First-principles data

La₄AuAg₂Ga in R3̄m, rhombohedral, (101̄0) facet, 6.1 Å film by SG4 => work function 2.87 eV
Sc₄AgCu₂Ga in R3̄m, rhombohedral, (101̄0) facet, 6.7 Å film by r2SCAN => work function 3.36 eV
NbWMo₂ in F4̄3m, cubic by MS-PBEl => density of electronic states g(E) within roughly 0.2 eV on either side of the Fermi level 0.435 states/eV per atom, Fermi velocity averaged over the Fermi surface 7.354 10⁵ m/s
Al₃N₂As in P3m1, trigonal by MS-B86bl => density of electronic states g(E) within roughly 0.4 eV on either side of the Fermi level 0.104 states/eV per atom